First-principles data

Zn3S2Se in P3m1, +1.5% biaxial strain in the (0001) plane; optB88-vdW; directional harmonic mean hole mass ⟨1/mh*⟩⁻¹ 0.385 mₑ; total energy per atom referenced to zero strain 3.673 meV/atom; mean biaxial stress (tension positive) 1.920 GPa
Zr3Se2S4 in P-1, +1% biaxial strain in the (001) plane; TASK; directional harmonic mean hole mass ⟨1/mh*⟩⁻¹ 0.834 mₑ